Simulation summary

DFT-r2SCAN run on NH4CaCl3 (No. 26), (010)-oriented surface finished: surface energy γ = 0.26 J m⁻²
AFQMC on cohesion (against r2SCAN+rVV10) run on CsLiCl2 (No. 129) finished: change in cohesive energy on going from DFT to auxiliary-field QMC = -0.02 eV per atom
DFT-HSE06 run on Al2AsP (No. 122) finished: calculated minimum direct band gap = 2.14 eV
DFT-r2SCAN run on Pt2HfSi (No. 62), (211)-oriented surface finished: surface energy γ = 1.84 J m⁻²